At the DFT-PBEsol level, a (11-20)-oriented surface of Hg2MgS3 in P3m1 (slab thickness = 6.2 Å) shows an electron affinity of 4.29 eV.

According to DFT-PBEsol, a (0 0 1)-oriented surface of C49-titanium disilicide (slab thickness = 3.6 Å) has a work function of 4.20 eV. As measured, TiSi2 (Fddd) has a work function of 3.95 eV.